DFT results

Si vacancy in the terminating Si layer of C49 HfSi2(021), unreconstructed by r2SCAN + transition-state theory with r2SCAN vibrations (remark: this method missed its lab check on pure metals' adatoms; another, rearranged cut of this plane is lower; this ideal face wouldn't be stable in equilibrium) => log₁₀(D_⊥ / cm² s⁻¹) of the defect at 300 °C, perpendicular to [100] -16.6, log10(δD_s / cm³ s⁻¹) at 100 °C across [100], stoichiometric crystal -40.6, log10(δD_s / cm³ s⁻¹) at 300 °C across [100], stoichiometric crystal -29.8, log10(δD_s / cm³ s⁻¹) at 400 °C across [100], stoichiometric crystal -26.8
HfSi in Pnma, silicon self-interstitial (Si_i) by PBEsol + transition-state theory with r2SCAN vibrations (remark: the same calculation in r2SCAN missed its lab check on diffusion in compounds) => lg D of the migrating defect in the [001] direction (c axis), D in cm² s⁻¹, 300 °C -16.4
PdAl in P213, substitutional Pd on the Al sublattice paired with a single Al vacancy by PBEsol + transition-state theory with r2SCAN vibrations (remark: the same calculation in r2SCAN missed its lab check on diffusion in compounds) => log10 of the defect diffusion coefficient in cm²/s at 300 °C -12.3
NbSi2 in P6222, substitutional Nb on the Si sublattice paired with a single Si vacancy by PBEsol + transition-state theory with r2SCAN vibrations (remark: the same calculation in r2SCAN missed its lab check on diffusion in compounds) => lg D of the migrating defect in the [001] direction (c axis), D in cm² s⁻¹, 300 °C -16.9
Ru2Al3 in I4/mmm, V_Ru-V_Al divacancy by RPBE + transition-state theory with r2SCAN vibrations (remark: the same calculation in r2SCAN missed its lab check on diffusion in compounds; a lower path may exist; uses lower magnetic states in which it wasn't relaxed) => lg D of the migrating defect in the [001] direction (c axis), D in cm² s⁻¹, 300 °C -20.4
the Al vacancy on Al/Lu-terminated C15 Al2Lu(110), ideal cut, lowest-energy termination by r2SCAN + transition-state theory with r2SCAN vibrations (remark: this method missed its lab check on pure metals' adatoms; its lowest form is Al vacancy plus Al on Lu's site plus Lu on Al's site; uses lower magnetic states in which it wasn't relaxed; a lower electronic state may exist; this ideal face wouldn't be stable in equilibrium) => lg D_defect (D in cm²/s, 300 °C, along [-110]) -11.5, log10 of the mass-transfer surface diffusivity δ_s·D_s in cm^3/s along [-110] at 100 °C, stoichiometric composition -33.2, log10 of the mass-transfer surface diffusivity δ_s·D_s in cm^3/s along [-110] at 300 °C, stoichiometric composition -24.8, log10 of the mass-transfer surface diffusivity δ_s·D_s in cm^3/s along [-110] at 400 °C, stoichiometric composition -22.5
Al4Ca in I4/mmm, calcium self-interstitial (Ca_i) by PBEsol + transition-state theory with r2SCAN vibrations (remark: the same calculation in r2SCAN missed its lab check on diffusion in compounds; a lower path may exist) => lg D of the migrating defect in the [001] direction (c axis), D in cm² s⁻¹, 300 °C -10.6
the Au adatom on Au-terminated fluorite AuAl2(100), ideal cut, lowest-energy termination by RPBE + transition-state theory with r2SCAN vibrations (remark: the same calculation in r2SCAN missed its lab check on pure metals' adatoms; its lowest form is Al vacancy plus Al adatom plus Au adatom; this ideal face wouldn't be stable in equilibrium) => log10 of the defect diffusivity in cm²/s at 300 °C -10.1
Al adatom on NiAl(110) (CsCl prototype, Al/Ni termination), unreconstructed by PBEsol + transition-state theory with r2SCAN vibrations (remark: the same calculation in r2SCAN missed its lab check on pure metals' adatoms) => log₁₀(D_⊥ / cm² s⁻¹) of the defect at 300 °C, perpendicular to [001] -7.7, log10(δD_s / cm³ s⁻¹) at 100 °C across [001], stoichiometric crystal -33.4, log10(δD_s / cm³ s⁻¹) at 300 °C across [001], stoichiometric crystal -25.1, log10(δD_s / cm³ s⁻¹) at 400 °C across [001], stoichiometric crystal -22.8
Al3Zr in I4/mmm, substitutional Zr on the Al sublattice paired with a single Al vacancy, ZrAl3 prototype, tI16 by r2SCAN + transition-state theory with r2SCAN vibrations (remark: this method missed its lab check on diffusion in compounds) => log10 D_defect (cm²/s) at 300 °C, in-plane (⊥ c) -14.2
CoSi in P213, silicon vacancy defect (VSi) by RPBE + transition-state theory with r2SCAN vibrations (remark: the same calculation in r2SCAN missed its lab check on diffusion in compounds; the vibrations' electronic state is unsure) => log10 of the defect diffusion coefficient in cm²/s at 300 °C -9.4
YSi in Cmcm, Si on Y's site paired with one Y vacancy by PBEsol + transition-state theory with r2SCAN vibrations (remark: the same calculation in r2SCAN missed its lab check on diffusion in compounds; a lower path may exist) => base-10 logarithm of the b-axis defect diffusivity in cm²/s at 300 °C -16.4
the Si adatom on Si/Ti-terminated C54 TiSi2(100), ideal cut, with a the shortest axis and c the longest by RPBE + transition-state theory with r2SCAN vibrations (remark: the same calculation in r2SCAN missed its lab check on pure metals' adatoms; a lower path may exist; this ideal face wouldn't be stable in equilibrium; the path runs obliquely to this direction) => lg D_defect (D in cm²/s, 300 °C, along [0-11]) -11.7
Au vacancy on the Al/Au-terminated (10-1) surface of P21/m AuAl, ideal bulk cut, most stable termination, unit cell with β = 92° by r2SCAN + transition-state theory with r2SCAN vibrations (remark: this method missed its lab check on pure metals' adatoms; a lower path may exist; this ideal face wouldn't be stable in equilibrium) => log₁₀(D_⊥ / cm² s⁻¹) of the defect at 300 °C, perpendicular to [010] -10.1, log10(δD_s / cm³ s⁻¹) at 100 °C across [010], stoichiometric crystal -30.9, log10(δD_s / cm³ s⁻¹) at 300 °C across [010], stoichiometric crystal -23.3, log10(δD_s / cm³ s⁻¹) at 400 °C across [010], stoichiometric crystal -21.2
Ca adatom on the Si-terminated (0001) surface of R-3m CaSi2, unreconstructed surface, lowest-energy termination by RPBE + transition-state theory with r2SCAN vibrations (remark: the same calculation in r2SCAN missed its lab check on pure metals' adatoms; this ideal face wouldn't be stable in equilibrium) => log10 of the defect diffusivity in cm²/s at 300 °C -5.7
Al8Mo3 in C2/m, Mo on Al's site paired with one Al vacancy, cell with β = 101° by RPBE + transition-state theory with r2SCAN vibrations (remark: the same calculation in r2SCAN missed its lab check on diffusion in compounds; a lower path may exist) => base-10 logarithm of the b-axis defect diffusivity in cm²/s at 300 °C -16.7